Computed values

step in which adsorbed RhCl(CO)2 and adsorbed H react to give adsorbed Rh(CO)2 and adsorbed HCl on Rh(100)
functional: harmonic transition-state theory on optB88-vdW//rev-vdW-DF2
remark: the same calculation in rev-vdW-DF2 missed its lab check on barriers; close to its periodic image, so may depend on the cell's size; the path's real top is probably higher; only an estimate, as no saddle converged; a reactant or product has no intact minimum
200 °C forward rate constant per site at unit coverages, log10(k/s⁻¹): -1.9
300 °C forward rate constant per site at unit coverages, log10(k/s⁻¹): 1.0
400 °C forward rate constant per site at unit coverages, log10(k/s⁻¹): 3.0

IrO(CH2CHCHCH2)(ads) → IrO(ads) + CH2CHCHCH2(ads) on Ir(100)
functional: harmonic transition-state theory on r2SCAN+rVV10//rev-vdW-DF2
remark: the same calculation in rev-vdW-DF2 missed its lab check on barriers; the surface itself rearranges; only an estimate, as no saddle converged
log10(k_f/s⁻¹) at 200 °C: 1.6
log10(k_f/s⁻¹) at 300 °C: 3.5
log10(k_f/s⁻¹) at 400 °C: 4.7
log10 of the site-normalized backward rate constant in s⁻¹ at unit coverages, 300 °C: -6.5

the reaction Al(CH3CH(CH2)CH3)3I* → Al(CH3CH(CH2)CH3)3* + I* on Al-terminated D023-ZrAl3(110)
functional: harmonic transition-state theory on r2SCAN+rVV10//rev-vdW-DF2
remark: the same calculation in rev-vdW-DF2 missed its lab check on barriers; an adsorbate has partly split; a reactant or product has no intact minimum
log10(k_f/s⁻¹) at 200 °C: 5.2
log10(k_f/s⁻¹) at 300 °C: 6.4
log10(k_f/s⁻¹) at 400 °C: 7.2

AlF2(ads) → AlF(ads) + F(ads) on the Pt(111) surface
functional: harmonic transition-state theory on rev-vdW-DF2
remark: this method missed its lab check on barriers
log10(k_f/s⁻¹) at 200 °C: -4.9
log10(k_f/s⁻¹) at 300 °C: -1.9
log10(k_f/s⁻¹) at 400 °C: 0.2
log10 of the site-normalized backward rate constant in s⁻¹ at unit coverages, 300 °C: 10.9

the reaction Co(tmeda)Cl2* → Co(CH3N(CH3)CH2CHN(CH3)CH3)Cl2* + H* on Co(0001), tmeda: tetramethylethylenediamine
functional: harmonic transition-state theory on RPBE//rev-vdW-DF2
remark: a bond is so stretched that an adsorbate may be little more than its pieces; the barrier may be far too high, as the path may not begin at the reactant's lowest pose; it probably has a faster way to split; further bonds break past the saddle
log10(k_f/s⁻¹) at 200 °C: -20.8
log10(k_f/s⁻¹) at 300 °C: -15.1
log10(k_f/s⁻¹) at 400 °C: -11.0

reaction Ti(C6H6)2* → Ti(cyclo[CCHCHCHCHCH])(C6H6)* + H* on Si/Ti-terminated C54-TiSi2(131) (axes a < b < c)
functional: harmonic transition-state theory on RPBE//rev-vdW-DF2
remark: the barrier may be too low, as DFT didn't follow the whole path
log10(k_f/s⁻¹) at 200 °C: 1.1
log10(k_f/s⁻¹) at 300 °C: 2.9
log10(k_f/s⁻¹) at 400 °C: 4.1
log10 of the site-normalized backward rate constant in s⁻¹ at unit coverages, 300 °C: -5.6
log10 of the reactive uptake coefficient per gas-surface collision at T = 300 °C: -12.6

elementary step *Al(N(CH3)2)(Me-amd) → *Al(Me-amd) + *N(CH3)2 over Al/Ru-terminated RuAl(110), Me-amd: N,N'-dimethylacetamidinate
functional: harmonic transition-state theory on RPBE//rev-vdW-DF2
log10(k_f/s⁻¹) at 200 °C: 4.8
log10(k_f/s⁻¹) at 300 °C: 6.3
log10(k_f/s⁻¹) at 400 °C: 7.3
log10 of the site-normalized backward rate constant in s⁻¹ at unit coverages, 300 °C: 7.8

surface step Ru(acac)2(CO)2* → Ru(CH3C(O)CHC(CH2)O)(acac)(CO)2* + H* on a slab of Ru(0001) carrying 7.5 preadsorbed O atoms per nm², 1.59 nm² cell, acac: acetylacetonate
functional: harmonic transition-state theory on optB88-vdW//rev-vdW-DF2
remark: the same calculation in rev-vdW-DF2 missed its lab check on clean surfaces' barriers; may be too fast, as any rise to the separated fragments isn't counted
log10(k_f/s⁻¹) at 200 °C: 11.7
log10(k_f/s⁻¹) at 300 °C: 11.9
log10(k_f/s⁻¹) at 400 °C: 12.1

reaction Co(tmeda)Cl2* → Co(CH3N(CH3)CH2CHN(CH3)CH3)Cl2* + H* on Co/Si-terminated CoSi2(110), tmeda: tetramethylethylenediamine
functional: harmonic transition-state theory on RPBE//rev-vdW-DF2
remark: a much lower path may exist; further bonds break past the saddle
log10(k_f/s⁻¹) at 200 °C: 8.2
log10(k_f/s⁻¹) at 300 °C: 9.4
log10(k_f/s⁻¹) at 400 °C: 10.2
log10 of the site-normalized backward rate constant in s⁻¹ at unit coverages, 300 °C: 11.6
log10 of the reactive uptake coefficient per gas-surface collision at T = 300 °C: -10.8

H2O* + Cl* → HCl* + OH* on Mo(321) predosed to 7.2 Cl per nm², surface cell area 1.11 nm²
functional: harmonic transition-state theory on RPBE//rev-vdW-DF2
200 °C forward rate constant per site at unit coverages, log10(k/s⁻¹): 4.4
300 °C forward rate constant per site at unit coverages, log10(k/s⁻¹): 5.8
400 °C forward rate constant per site at unit coverages, log10(k/s⁻¹): 6.8
log10 of the site-normalized backward rate constant in s⁻¹ at unit coverages, 300 °C: 7.2

reaction AlH3(N(CH3)3)* → AlH3* + N(CH3)3* on Al/Ni-terminated NiAl(110) precovered with 3.7 (Cp) per nm², surface cell area 1.64 nm²
functional: harmonic transition-state theory on optB88-vdW//rev-vdW-DF2
remark: the same calculation in rev-vdW-DF2 missed its lab check on clean surfaces' barriers; the layer rearranges into a higher form than its reference, and a lower one may exist; only an estimate, as no saddle converged; may be too fast, as any rise to the separated fragments isn't counted
log10(k_f/s⁻¹) at 200 °C: 5.8
log10(k_f/s⁻¹) at 300 °C: 7.3
log10(k_f/s⁻¹) at 400 °C: 8.3

reaction Hf(NH3)Cp2Cl* → HfCp2Cl* + NH3* on Hf/N-terminated HfN(100)
functional: harmonic transition-state theory on RPBE//rev-vdW-DF2
log10(k_f/s⁻¹) at 200 °C: 5.5
log10(k_f/s⁻¹) at 300 °C: 6.9
log10(k_f/s⁻¹) at 400 °C: 7.9
log10 of the site-normalized backward rate constant in s⁻¹ at unit coverages, 300 °C: 1.6

CHOH(a) → HCO(a) + H(a) on the Al-terminated (10-11) face of Ni2Al3
functional: harmonic transition-state theory on optB88-vdW//rev-vdW-DF2
remark: the same calculation in rev-vdW-DF2 missed its lab check on barriers
log10(k_f/s⁻¹) at 200 °C: 7.6
log10(k_f/s⁻¹) at 300 °C: 8.5
log10(k_f/s⁻¹) at 400 °C: 9.2
log10 of the site-normalized backward rate constant in s⁻¹ at unit coverages, 300 °C: -6.8

the reaction SiHCl3* → SiCl3* + H* on Si-terminated Mo3Si(110) precovered with 8.9 Cl per nm², 1.35 nm² cell
functional: harmonic transition-state theory on rev-vdW-DF2
remark: this method missed its lab check on clean surfaces' barriers; the layer rearranges into a higher form than its reference, and a lower one may exist; DFT didn't follow the whole path; may be too fast, as any rise to the separated fragments isn't counted
log10(k_f/s⁻¹) at 200 °C: -15.6
log10(k_f/s⁻¹) at 300 °C: -10.9
log10(k_f/s⁻¹) at 400 °C: -7.6
log10 of the reactive sticking coefficient at 300 °C, neglecting site blocking by the layer: -24.6

the reaction SiH3CH3* → CH3* + SiH3* on Si-terminated NbSi2(10-12) precovered with 13.7 Si per nm², 1.53 nm² cell
functional: harmonic transition-state theory on r2SCAN+rVV10//rev-vdW-DF2
remark: the same calculation in rev-vdW-DF2 missed its lab check on clean surfaces' barriers; the layer has a lower arrangement that the search missed
log10(k_f/s⁻¹) at 200 °C: -5.2
log10(k_f/s⁻¹) at 300 °C: -2.4
log10(k_f/s⁻¹) at 400 °C: -0.4
log10 of the reactive uptake coefficient per gas-surface collision at T = 300 °C: -14.2

reaction SiH3CH3* → CH3* + SiH3* on Ni-terminated δ-Ni2Si(100) (axes b < a < c) precovered with 2.9 PF3 per nm², surface cell area 1.05 nm²
functional: harmonic transition-state theory on RPBE//rev-vdW-DF2
remark: it may split as it lands; the barrier may be too high, as the path starts above the reactants' lowest state; the layer rearranges into a higher form than its reference, and a lower one may exist
log10(k_f/s⁻¹) at 200 °C: -5.0
log10(k_f/s⁻¹) at 300 °C: -2.0
log10(k_f/s⁻¹) at 400 °C: 0.2

SiF2N(CH3)2(ads) → N(CH3)2(ads) + SiF2(ads) on Mo5Si3(110) with Si termination
functional: harmonic transition-state theory on r2SCAN+rVV10//rev-vdW-DF2
remark: the same calculation in rev-vdW-DF2 missed its lab check on barriers
log10(k_f/s⁻¹) at 200 °C: 5.2
log10(k_f/s⁻¹) at 300 °C: 6.8
log10(k_f/s⁻¹) at 400 °C: 7.9
log10 of the site-normalized backward rate constant in s⁻¹ at unit coverages, 300 °C: 4.2

the reaction Al(CH3)(Cp)* → Al(CH3)* + (Cp)* on Al/Cu-terminated η2-CuAl(001) (axes b < c < a)
functional: harmonic transition-state theory on r2SCAN+rVV10//rev-vdW-DF2
remark: the same calculation in rev-vdW-DF2 missed its lab check on barriers; the saddle has no imaginary mode on a rigid slab
log10(k_f/s⁻¹) at 200 °C: 11.8
log10(k_f/s⁻¹) at 300 °C: 12.0
log10(k_f/s⁻¹) at 400 °C: 12.2
log10 of the site-normalized backward rate constant in s⁻¹ at unit coverages, 300 °C: 8.1

the reaction Al(C2H5)3* → Al(C2H5)2* + C2H5* on Al/Sc-terminated Al3Sc(111) precovered with 2.5 (Cp) per nm², 2.03 nm² cell
functional: harmonic transition-state theory on r2SCAN+rVV10//rev-vdW-DF2
remark: the same calculation in rev-vdW-DF2 missed its lab check on clean surfaces' barriers; the surface itself rearranges; may be too fast, as any rise to the separated fragments isn't counted
log10(k_f/s⁻¹) at 200 °C: 8.8
log10(k_f/s⁻¹) at 300 °C: 9.4
log10(k_f/s⁻¹) at 400 °C: 9.9

reaction H2* + F* → HF* + H* on Ru/Si-terminated CsCl-type RuSi(110) precovered with 15.4 F per nm², surface cell area 0.97 nm²
functional: harmonic transition-state theory on rev-vdW-DF2
remark: this method missed its lab check on clean surfaces' barriers; the surface itself rearranges; the layer rearranges into a lower form than its reference; an adsorbed state may be short-lived; the layer has a lower arrangement that the search missed; the search may have missed a lower arrangement of the layer; may include a further rebuilding of the surface; the layer is metastable
200 °C forward rate constant per site at unit coverages, log10(k/s⁻¹): 9.9
300 °C forward rate constant per site at unit coverages, log10(k/s⁻¹): 10.4
400 °C forward rate constant per site at unit coverages, log10(k/s⁻¹): 10.8
log10 of the site-normalized backward rate constant in s⁻¹ at unit coverages, 300 °C: 2.7

reaction Al(C2H5)2(Cp)* → Al(C2H5)2* + (Cp)* on Al-terminated θ-CuAl2(001)
functional: harmonic transition-state theory on optB88-vdW//rev-vdW-DF2
remark: the same calculation in rev-vdW-DF2 missed its lab check on barriers; an adsorbate's ring lies on the surface, and has nearly left its metal
log10(k_f/s⁻¹) at 200 °C: 11.4
log10(k_f/s⁻¹) at 300 °C: 11.8
log10(k_f/s⁻¹) at 400 °C: 12.0

reaction Ni(Me-amd)2* → Ni(Me-amd)* + Me-amd* on Ni/Si-terminated NiSi(111) precovered with 5.2 Cl per nm², 1.54 nm² cell, Me-amd: N,N'-dimethylacetamidinate
functional: harmonic transition-state theory on rev-vdW-DF2
remark: this method missed its lab check on clean surfaces' barriers; the layer rearranges into a higher form than its reference, and a lower one may exist; the saddle has no imaginary mode on a rigid slab; the surface itself rearranges; the search may have missed a lower arrangement of the layer; may be too fast, as any rise to the separated fragments isn't counted
log10(k_f/s⁻¹) at 200 °C: 11.5
log10(k_f/s⁻¹) at 300 °C: 11.7
log10(k_f/s⁻¹) at 400 °C: 11.9

CH2CH(a) → CH2C(a) + H(a) on Ti5Si3(0001)-Si/Ti
functional: harmonic transition-state theory on optB88-vdW//rev-vdW-DF2
remark: the same calculation in rev-vdW-DF2 missed its lab check on barriers; the program warned about an electronic state
log10(k_f/s⁻¹) at 200 °C: 5.8
log10(k_f/s⁻¹) at 300 °C: 7.2
log10(k_f/s⁻¹) at 400 °C: 8.1

step in which adsorbed CH3C(CH2)O and adsorbed O react to give adsorbed CH3C(CH)O and adsorbed OH on W(110)
functional: harmonic transition-state theory on RPBE//rev-vdW-DF2
200 °C forward rate constant per site at unit coverages, log10(k/s⁻¹): -0.8
300 °C forward rate constant per site at unit coverages, log10(k/s⁻¹): 1.6
400 °C forward rate constant per site at unit coverages, log10(k/s⁻¹): 3.3
log10 of the site-normalized backward rate constant in s⁻¹ at unit coverages, 300 °C: 7.7

Langmuir–Hinshelwood reaction of Ta(CH3O)4N* with H* yielding Ta(CH3O)3N* and CH3OH* on N-terminated epsilon-TaN(10-11)
functional: harmonic transition-state theory on optB88-vdW//rev-vdW-DF2
remark: the same calculation in rev-vdW-DF2 missed its lab check on barriers; the saddle is only one stage's, and another may be higher; a lower path, on which other bonds change too, may exist; a much lower path may exist; DFT didn't follow the whole path
200 °C forward rate constant per site at unit coverages, log10(k/s⁻¹): -7.4
300 °C forward rate constant per site at unit coverages, log10(k/s⁻¹): -3.7
400 °C forward rate constant per site at unit coverages, log10(k/s⁻¹): -1.1
log10 of the site-normalized backward rate constant in s⁻¹ at unit coverages, 300 °C: 1.0